DFT results

Rb2InBiCl6 in R3 by r2SCAN meta-GGA => me* 1.07 m_0
MgCs4As2 in R-3m, #166 by GGA-PBEsol => me* 0.24 m_0
4H-ZnS in P63mc, +3.6% shear strain between [0001] and [1-100] by GLLB-SC => me* 0.20 m_0 [measured: unstrained ZnS (phase not stated): electron mass 0.28 m_e (at Γ)]
NbBi3O7 in C222_1, #20, +0.8% (010) biaxial strain by TM => me* 0.60 m_0